Crystal; Space group; Case; Method; Remark; Energy relative to the P2/m order [meV/atom]
ordered Au₂Sn₀.₅Ge₀.₅Sb; Imma; Imma order with 62% unlike pairs; r2SCAN; doubtful; 0.502